DFT-HSE06 predicts that palladium substituting for gallium in β-Ga₂O₃ (charge -1, spin 1, on the Ga site with 6 O at a mean 2.00 Å, about Cs symmetry, nucleus: Ga with 6 O at 1.89 to 2.09 Å, 3.06 Å from the atom with the most spin, mean of 2 alike) (remark: the isotropic part lacks core polarization) has a ⁶⁹Ga principal hyperfine coupling constant (smallest in magnitude) of -10.6 MHz, a ⁶⁹Ga A-tensor eigenvalue of intermediate magnitude of -11.2 MHz and a ⁶⁹Ga principal hyperfine coupling constant (largest in magnitude) of -11.9 MHz.
PBEsol ΔSCF on r2SCAN+rVV10 geometries gives a surface Ga atom (bonded to 3 N, and to O of the adsorbate; level with the adsorbate-free surface's top heavy atom; one of 2 alike) beside reacted RuO4 (split into O3Ru (on Ga and N) and O (on Ga)) on bare GaN (101̄0) substrate (surface concentration Γ = 1.01 nm⁻²) (remark: its lab check passed, but had no case like this; its calibration, in a metal, may not carry over; other products may be lower) a binding energy Eb of the gallium 2p3/2 level with respect to the vacuum level of the surface without adsorbates (calibrated to one measured line) of 1121.69 eV.
DFT-r2SCAN predicts that an O atom (bonded to 2 Ga and 1 Zn; 2.87 Å from the defect) at an O vacancy (charge 0; the missing O was bonded to 1 Ga and 2 Zn; nearest metals Zn at 1.5 Å, Ga at 1.7 Å, Zn at 1.9 Å, Ga at 3.2 Å and In at 3.6 Å) in a-In–Ga–Zn–O with cation ratio In:Ga:Zn = 1:4:1 (remark: such values missed their lab check; a learned potential made the glass; includes a lasting rearrangement of the glass) has a C_Q (e²qQ/h) of ¹⁷O of 4.62 MHz and a ηQ of 0.79.
r2SCAN ΔSCF on r2SCAN+rVV10 geometries predicts that a Hf atom (in C6H18HfN3; bonded to 3 N, and to As of the surface) of the adsorbed product of the step Hf(NMe2)4 → Hf(NMe2)3* + NMe2* on bare InAs (110) substrate (surface concentration Γ = 0.64 nm⁻²) (remark: its lab check passed, but had no case like this; its calibration, in a metal, may not carry over; the product may have lower forms; less sure for a transition metal in a compound) has a binding energy Eb of the hafnium 4f7/2 level with respect to the vacuum level of the surface without adsorbates (calibrated to one measured line) of 20.19 eV.
rev-vdW-DF2//r2SCAN+rVV10 gives the etch step H(g) → H (on the site's own Si), with the surface's Si-Si parted (the first reaction of H• near the Si-Si back bond of (*Si)(*SiF)SiF2; once the site has reacted with 1 F2) on Si(110):F (1 F per top Si) (1.25 nm² surface cell) (remark: not checked against measurements) a product energy relative to the separated reactants of -1.35 eV.
r2SCAN on r2SCAN+rVV10 geometries gives an O atom (bonded to O, and to As of the surface) of intact adsorbed O3 on bare In₀.₅Ga₀.₅As (110) substrate (surface concentration Γ = 0.69 nm⁻²) (remark: the alloy is an ordered stand-in; at best metastable, as a reacted form is lower; less sure, as electrons probably drifted into a level that the hole pulls down) a final-state partial charge on O from Bader analysis, including the charge of the core hole of -0.35 e and a core-hole-induced increase in the adsorbate's Bader electron count (overestimates CT) of 0.59.
DFT-r2SCAN gives a Ga atom (bonded to 4 O; 3.64 Å from the defect) at an O vacancy with one H 2.8 Å away (charge -1; as H on metal; the missing O was bonded to 2 Ga and 1 Zn; the metals nearest to the vacant site are Ga at 1.5 Å, Ga at 1.5 Å, Zn at 2.6 Å, Ga at 3.5 Å and Zn at 3.5 Å) in amorphous Ga-Zn oxide (Ga:Zn = 2:1) (remark: not checked against measurements; a learned potential made the glass; metals trap two of the electrons; without the cell's charged background, about 0.2 eV higher per unit of positive charge; with the core hole its sign may differ) a Ga 1s BE shift (initial state only) vs. mean Ga BE of the defect-free film of -0.02 eV and a defect-induced initial-state shift in the Ga 1s binding energy of the same atom of -0.17 eV.
r2SCAN+rVV10 gives the reaction O-Ni(acac)* + NH3 → O-Ni(NH2)* + Hacac (co-reactant's ligand exchange; following O-H* + Ni(acac)2 → O-Ni(acac)* + Hacac; the grafted Ni is bonded to one O and one OH of the surface) on α-cristobalite SiO₂(101) with single silanols (one OH per surface Si) at 4.9 per nm² (1.63 nm² surface cell) (remark: not checked against measurements) an adsorption energy before reaction, E(adsorbed) − E(separated) of -1.09 eV and an energy of reaction from isolated reactants to isolated products, at the best site identified of 1.45 eV.
r2SCAN ΔSCF on r2SCAN+rVV10 geometries predicts that an O atom (bonded to C, and to Si of the surface) of intact adsorbed acetic acid on bare 4H-SiC(11-20) (coverage 0.93 per nm²) (remark: at best metastable, as a reacted form is lower) has a binding energy Eb of the oxygen 1s level with respect to the vacuum level of the surface without adsorbates (calibrated to one measured line) of 536.80 eV.
DD-r2SCAN gives fluorine substituting for oxygen in rutile TiO₂ (space group P4₂/mnm, #136) (total spin moment of 0 μB in the +1 charge state and 1 μB in the 0 charge state) (remark: depends on the cell's size; the host also self-traps holes; such values missed their lab check) a vertical emission energy for radiative capture of a hole by the defect in charge state 0 of 2.19 eV.
r2SCAN molecular dynamics gives the recoil ejection of MgF2 from the surface of MgO(100) after 0.7 per nm² O-to-2 F replacements on the bare surface (MgF₂ (bridging ligands included) given a 11.7 eV kick normal to and out of the surface, 4 Mg-O and 5 F-Mg bonds to the surface, Mg lying 1.41 Å below the top atom, 1.41 nm² lateral cell, 0 K, one MD run) a largest slab-atom displacement at the moment the ejected MgF₂ comes clear of 0.67 angstrom.
HSE06+D3(BJ)//r2SCAN+rVV10 gives one ruthenium atom adsorbed on a 1T-phase HfSe₂ monolayer (remark: the same calculation in r2SCAN+rVV10 missed its lab check on metal adatoms) an adsorption energy relative to the free atom (negative = bound) of -4.094 eV.